Simulation summary

When LiSiSb (F-43m, No. 216) is calculated with r²SCAN, the density is 4.46 g/cm³, the energy above competing phases is 449 meV/atom, the cohesive energy is 2.81 eV/atom and the states at Fermi level is 0.20 per eV per atom.